Calculated properties

Bi4O4TeSe [Cmmm] by GGA-PBEsol → energy of mixing from Bi2O2Se and Bi2O2Te in the I4/mmm structure 8.528 meV/atom